Calculated properties

Crystal; Symmetry; Case; Method; Remark; Result
bare Ir(111); -; band of the Ir-H stretch of IrH bonded to 9 Ir (one mode per cell) at the reacting site before the step Br* + H* → HBr (earlier: HBr dissociates at a bond to H), 1.0 nm² cell; GGA-PBEsol; such values missed their lab check in r2SCAN+rVV10; ν̃_harm 2170 cm-1
Al3Hf; I4/mmm; free-standing 1.16 nm thick (101) film, D022 structure, 13 atomic layers, both faces Al-terminated and cut 0.90 Å above the next Al layer, 300 K, current along [010]; PBEsol + non-self-consistent spin-orbit coupling on rescaled r²SCAN geometries; "not checked against measurements; partly reconstructed from the ideal cut"; "ballistic conductance divided by width (G_b/W) 5.42 G₀/nm; specific ballistic conductance G_b/A 0.361 ×10¹⁵ S/m²; ballistic conductance per unit area relative to bulk 0.703; bulk-normalized conductivity (CRTA, same τ as bulk) 0.587"
octafluorocyclobutane adsorbed on amorphous HfO2 with 6.7 F per nm²; -; molecularly adsorbed at 0.84 per nm²; RPBE-D3//r²SCAN+rVV10; "not checked against measurements; one small patch, and a learned potential made the glass; the surface is metastable, as it has a lower form"; binding energy to the surface (negative if bound) -0.31 eV
clean (001)-oriented C54 TiSi2 surface; -; S atom (bonded to C, and to Si and Ti of the surface) of intact adsorbed COS, coverage = 0.64/nm2; r²SCAN on r²SCAN+rVV10 geometries; "the thin slab distorts; the surface is metastable, as it has a lower form; partly dissociated, with a bond stretched by over 18%"; "ground-state q_Bader(S) -0.74 e; atoms-in-molecules (AIM) charge on S with the core vacancy present and its charge counted -0.55 e; Bader electrons gained by the adsorbate upon core-hole creation (overestimates the charge transfer) 0.70"
zinc-blende InP; F-43m; C on P's site next to Si on In's site, charge 0, C3v symmetry, local vibrational mode: the 2nd highest of 6 found about its light atoms, 2-fold degenerate; r²SCAN; further local modes may be missing; "fraction of the mode's kinetic energy localized on the defect's C atom 0.89; fraction of the mode's kinetic energy localized on the defect's Si atom 0.06"
InGaZnO4 (R3m) with [W_Zn] = 4.9×10²⁰ cm⁻³ (4% of all Zn sites); -; crystal with Ga and Zn in separate layers, periodic neutral dopants, undoped r2SCAN lattice, site symmetry 3m; r²SCAN; not checked against measurements; "mean normal strain (ε_xx + ε_yy + ε_zz)/3 on freeing the cell 0.236 %; c-axis lattice strain upon cell relaxation 0.303 %; stress-free strain perpendicular to c 0.202 %; dopant-induced linear strain normalized to dopant density 4.80 Å^3; theoretical lattice-strain component of ΔE_g upon doping -0.029 eV"
the reaction NH3* → NH2* + H* on Ru(10-15) precovered with 2.2 tmm per nm²; -; 1.35 nm² cell, tmm: trimethylenemethane; rev-vdW-DF2; "the layer has a lower arrangement that the search missed; counts from the reactant's rearranged layer; the top may be too high, as its layer is in a higher form than the reactant's; the search may have missed a lower arrangement of the layer"; "length of the breaking N-H bond in the transition state 1.44 Å; imaginary frequency of the transition state (magnitude, rigid slab) 1136 cm-1; q_Bader(ads) at the TS -0.17 e; zero-point vibrational energy correction to the forward reaction barrier -0.18 eV"
HfZrO4; Pc; Cr on Hf's site, net spin 2 μB at charge 0 and 3 μB at charge -1; r²SCAN; "the host also self-traps holes; from an extrapolated curve; such barriers missed their lab check, and real ones can be far lower"; ΔE_b for hole capture, q = -1 (classical, from potential energy curves along the configuration coordinate) 0.03 eV
4H-SiC; P63mc; sulfur-carbon pair (S_C–C_i), at the h site of C, total magnetic moment 1 μ_B for q = +1 and 0 μ_B for q = 0, metastable configuration for q = 0; DD-r²SCAN; such values missed their lab check; "photoluminescence linewidth at 0 K for recombination of a conduction-band electron with the defect in charge state +1 0.31 eV; spectral width of the emission at T = 0 K (h⁺ capture, initial q = 0) 0.39 eV"
carbon on the oxygen site with added hydrogen near the interface of a-Al2O3 on a-InGaZn4O7; -; d_int = 6.6 Å (in a-InGaZn4O7, from interface #1); HISS; "one site in one model; the passivant doesn't stay bonded at the defect; includes a wider rearrangement of the stack; not checked against measurements"; detachment energy of hydrogen as a free atom when the Fermi level lies at the conduction band edge of amorphous InGaZn4O7 3.09 eV
Cl–Si(100)(2×1) with one Si–Cl bond per dimer atom; -; O atom (bonded to 2 Si of the surface) of reacted SOCl2 (split into Cl2S (with no bond to the surface) and O (on Si)), coverage = 0.85/nm2; r²SCAN+rVV10; other products may be lower; "O–Si bond length to the surface 1.64 Å; height above the topmost non-hydrogen atom of the adsorbate-free surface -1.4 Å"
rutile GeO2; -; arsenic-vacancy pair (As_Ge–V_O), charge 0, spin 1/2, about Cs symmetry, nucleus: O with 2 Ge at 1.82 to 1.86 Å and 1 As at 1.99 Å, 4.59 Å from the atom with the most spin; HSE; this charge is never the stable one; "¹⁷O Fermi contact term -36.6 MHz; anisotropic part b of the ¹⁷O hyperfine interaction (A∥ = a_iso + 2b) -6.72 MHz; oxygen-17 quadrupole coupling constant (QCC) 7.24 MHz; η_EFG 0.42; spin density integrated over the atom's Voronoi cell 0.040 electrons; s-orbital spin population in the atom's PAW sphere 0.004 electrons"
amorphous SiO2 with 4.1 Si-CH3 per nm²; -; etch step (*O)2Si(CH3)2 + H2O(g) → (*O)2Si(CH3)(OH) + CH4(g) (H2O replacing CH3), at the Si that starts bonded to O at 1.64, O at 1.65, C at 1.84 and C at 1.85 Å, whose 1.85 Å bond breaks, 1.45 nm² cell; HSE06-D3(BJ)//r²SCAN+rVV10 with a CCSD(T) cluster correction; "not checked against measurements; one patch of a glass that a learned potential made; one site of one small amorphous model"; reactant adsorption energy (negative if bound) -0.39 eV
CH2F2_ads on rhodium (100); -; -; r²SCAN+rVV10//rev-vdW-DF2; the same calculation in rev-vdW-DF2 missed its lab check; "ΔE_ads (negative for stable adsorption) -0.34 eV; E_f [HF(g)/CH4(g)/H2(g) reference] 1.48 eV"
titanium substituting for Co at the Σ5 (310)[001] symmetric tilt grain boundary in fluorite CoSi2; -; 1.12 solutes per nm² of boundary; PBEsol + Landauer transport; "the same calculation in r2SCAN missed its lab check on pure metals' clean boundaries; a lower structure may exist; a lower, rearranged form isn't counted; may not be converged"; "solute-induced increase in specific grain boundary resistance 0.17 fΩ m²; areal resistance 2.40 fΩ m²; mean electron reflection probability 66.0 %; Landauer conductance divided by cross-sectional area 0.2750 ×10¹⁵ S/m²"
InGaZnO4 (R3m) with Mn on 11.1% of the Ga sites (1.4×10²¹ cm⁻³); -; crystal with Ga and Zn in separate layers, periodic array of neutral dopants, at the undoped r2SCAN lattice, no spin-orbit coupling; LAK on r²SCAN geometries; not checked against measurements; "change in CBM energy due to doping, with the host atom cores as reference 0.097 eV; spectral weight retained by the conduction band edge 97 %; Mn share of the CB edge 1.9 %; conduction band edge spin splitting (minority minus majority) 0.029 eV"
non-crystalline In-Ga oxide of metal composition In:Ga = 3:1; -; "Ga atom (bonded to 5 O; 3.78 Å from the defect) at interstitial H (charge +1; as a hydroxyl; nearest metals Ga at 2.4 Å, In at 2.6 Å, In at 2.7 Å, In at 3.4 Å and In at 3.6 Å)"; LAK on r²SCAN geometries; "such values missed their lab check; a learned potential made the glass"; ⁷¹Ga quadrupole coupling C_Q (eQV_zz/h) -23.2 MHz
Ge (Fd-3m) with Pb on 0.781% of the Ge sites (3.4×10²⁰ cm⁻³); -; periodic array of neutral dopants, at the undoped r2SCAN lattice, site symmetry -43m; r²SCAN; not checked against measurements; "mean NN distance d_NN of Pb 2.632 Å; displacement of the Pb atom from its ideal lattice site 0.00 Å; ⟨d_NN⟩ of the replaced atom in the pure host 2.458 Å"
aqueous cleavage of the Si-H bond of SiH(NH2)2-H (a cluster model of hydrogen-rich nitride or polysilazane) by F⁻; -; 1 M etchant, 3 more waters treated explicitly, associative channel; ωB97M-V/SMD//B3LYP-D4; this method missed its lab check; "gas-phase electronic contribution to the activation free energy at 25 °C 4.9 kJ mol⁻¹; continuum solvation contribution to the Gibbs energy of activation at 25 °C 33.6 kJ mol⁻¹; ΔZPE‡ at 25 °C -4.4 kJ mol⁻¹; thermal enthalpy term in the activation free energy at 25 °C -4.9 kJ mol⁻¹; activation entropy term −TΔS‡ at 25 °C 59.7 kJ mol⁻¹"
gaseous Zr(NCO)(NMe2)3; -; name: tris(dimethylamido)(isocyanato)zirconium; G0W0@ωB97X-D3(BJ)//ωB97X-D3(BJ); not checked against measurements; "binding energy of occupied level 13, counted from the highest, with levels of like energy grouped 16.5 eV; binding energy of occupied level 14, counted from the highest, with levels of like energy grouped 19.9 eV; binding energy of occupied level 15, counted from the highest, with levels of like energy grouped 23.0 eV; binding energy of occupied level 16, counted from the highest, with levels of like energy grouped 27.1 eV; binding energy of occupied level 17, counted from the highest, with levels of like energy grouped 27.3 eV; binding energy of occupied level 18, counted from the highest, with levels of like energy grouped 32.6 eV"
AlH(CH3)2* → AlH(CH3)* + CH3* on the (110) face of NiAl, Al/Ni-terminated, with 5.3 CH3 nm⁻² preadsorbed; -; in-plane cell area 0.94 nm²; harmonic transition-state theory on RPBE//rev-vdW-DF2; -; "log10 k_f(200 °C) in s⁻¹ 6.0; log10 k_f(300 °C) in s⁻¹ 7.2; log10 k_f(400 °C) in s⁻¹ 8.0; log10(k_rev/s⁻¹) at 300 °C, per site at unit coverages 9.8; common logarithm of the reaction probability per surface collision from the gas phase at 300 °C, layer blocking not included -3.6"
sinoite (Si2N2O); -; nickel-on-silicon substitution, charge 0, spin 2, about C1 symmetry, nucleus: N with 2 Si at 1.75 to 1.76 Å and 1 Ni at 1.90 Å, 1.9 Å from the atom with the most spin; r²SCAN on HSE06 geometries; in a test radical the isotropic part was over 25% off the all-electron value; "¹⁴N Fermi contact hyperfine constant 19.1 MHz; ¹⁴N anisotropic hyperfine constant b (A∥ = a + 2b) 6.21 MHz"
amorphous InGaZnO4 with 6.9 OH per nm²; -; "In atom (in C5H8InO3; bonded to 3 O, and to 3 O of the surface) of the adsorbed product of the step O-In(acac)2* + H2O → O-In(OH)(acac)* + Hacac (earlier: In(acac)3 binds at O-H and loses acac as Hacac), coverage 0.86 per nm²"; r²SCAN ΔSCF on r²SCAN+rVV10 geometries; "not checked against measurements; one small patch, and a learned potential made the glass; the surface is metastable, as it has a lower form; the product may have lower forms"; "core-level In 3d5/2 binding-energy shift (relative to In bonded to 6 O in gaseous In(acac)3) -0.59 eV; initial-state part of the In 3d5/2 shift (relative to In bonded to 6 O in gaseous In(acac)3) 0.34 eV; final-state (screening) part of the In 3d5/2 shift (relative to In bonded to 6 O in gaseous In(acac)3) -0.93 eV"
Si•(Si₂Ge) dangling bond near the HfO2/SiO2/Si0.75Ge0.25(001) interface with the Si0.75Ge0.25 held to the Si in-plane lattice; -; 0.4 Å into the Si0.75Ge0.25 from interface 1, the upper (001) face of Si0.75Ge0.25 against SiO2, total charge 0, reaction: Si-H + H2O → Si-OH + H2; HISS; "one path at one site in one model; the products have a lower arrangement; not checked against measurements"; reverse barrier 1.66 eV
distorted cubic TaN(100) without adsorbates; -; C atom (bonded to 3 C) of intact adsorbed Ru(EtCp)2, coverage = 0.65/nm2; r²SCAN on r²SCAN+rVV10 geometries; "the thin slab distorts; the surface is metastable, as it has a lower form; a lower magnetic state wasn't used; partly dissociated, with a bond stretched by over 18%; a bond of the surface opens"; "ground-state q_Bader(C) 0.01 e; atoms-in-molecules (AIM) charge on C with the core vacancy present and its charge counted -1.23 e; Bader electrons gained by the adsorbate upon core-hole creation (overestimates the charge transfer) 0.90"
non-crystalline Ga-Zn oxide of metal composition Ga:Zn = 1:1; -; "O atom (bonded to 1 Ga and 3 Zn; 2.84 Å from the defect) at interstitial H (charge -1; as a hydroxyl; nearest metals Zn at 2.4 Å, Zn at 2.5 Å, Ga at 2.6 Å, Ga at 2.7 Å and Zn at 2.7 Å)"; r²SCAN; "not checked against measurements; a learned potential made the glass; metals trap two of the electrons; includes a lasting rearrangement of the glass; without the cell's charged background, about 0.2 eV higher per unit of positive charge; with the core hole its sign may differ"; "initial-state O 1s core-level shift (CLS) from the mean O binding energy in the defect-free film -0.34 eV; O 1s binding energy shift in the initial-state approximation, relative to the same atom without the defect 0.03 eV"
the reaction RuF5* → RuF4* + F* on Al-terminated RuAl(100) precovered with 14.9 H per nm²; -; 1.07 nm² cell; harmonic transition-state theory on RPBE//rev-vdW-DF2; "the layer rearranges into a higher form than its reference, and a lower one may exist; any barrier to entering the layer is left out; may be too fast, as any rise to the separated fragments isn't counted"; common logarithm of the reaction probability per surface collision from the gas phase at 300 °C, layer blocking not included 0.0
aqueous speciation reaction [VO(OH)3] + C6H8O7 = [VO(C6H6O7)(OH)(H2O)] + H2O; -; ligand, in any protonation state: citrate; PBE0-D3(BJ)/SMD//B3LYP-D4 with no outer waters; not checked against measurements, and ωB97M-V/SMD's mean absolute error on binding constants is 9.3 log units; common logarithm of the reaction equilibrium constant at 25 °C 0.0
diamond-cubic Ge; -; substitutional platinum atom, neutral charge state; HSE06 (partly with r²SCAN force constants) + T-matrix; "not checked against measurements; rough, as its electronic state depends on the k-points; rough, as an atom is too loosely held to be harmonic; the force constants are rough"; lowest phonon resonance frequency (sharp or broad resonance) in the scattering phase shifts 0.33 THz
HfSiO4; I41/amd; tin-on-hafnium substitution, charge +1, spin 1/2, about C1 symmetry, nucleus: Hf with 8 O at 2.05 to 2.28 Å, 2.12 Å from the atom with the most spin; PBEsol on HSE06 geometries; the isotropic part lacks core polarization; "isotropic hyperfine coupling constant of ¹⁷⁷Hf -10.7 MHz; ¹⁷⁷Hf anisotropic hyperfine parameter b (A∥ = a + 2b) -0.35 MHz"
one Rh interstitial in phosphorus-doped silica glass with one P per eight Si; -; net charge +3, mean of per-cell minimum-energy sites; r²SCAN; the glass is a bond-switching model; "atoms-in-molecules (AIM) charge on Rh 1.47 e; net spin magnetization 2 μB"
clean Mo(110) + 3.6 H/nm²; -; recoil ejection of H from the surface, 0.84 nm² slab at 0 K, outermost H launched along the outward normal, 3 bonds to substrate Mo; PBEsol on r²SCAN geometries; the same calculation in r2SCAN missed its lab check on differences between elements' cohesive energies; unrelaxed binding energy of H (cost of removal as a neutral atom, all atoms fixed) 3.28 eV